Calculated properties

formula	system	method	remark	forward intrinsic coercive field (maximum-slope estimate from the switching path) [MV/cm]	intrinsic coercive field for backward switching, from the steepest slope of the energy path [MV/cm]
Ca and Zr co-doped wurtzite GaN (8.33% and 8.33% of cation sites, respectively)	(0001) thin film, in-plane biaxial strain 0%, one Ga₄₀Ca₄Zr₄N₄₈ quasirandom supercell, homogeneous ferroelectric switching along the path through the planar h-BN-like configuration	r2SCAN+rVV10	this method missed its lab check; real films switch at far lower fields	34.9	34.0
polar orthorhombic (Pca21) ZrO₂ with Al on 6.25% of the cation sites and Ta on 6.25% of the cation sites	film orientation (001), biaxial strain -2%, one Zr₂₈Al₂Ta₂O₆₄ SQS, switching path: uniform, polar ↔ spacer layer swap	r2SCAN+rVV10	this method missed its lab check; real films switch at far lower fields	10.0	9.2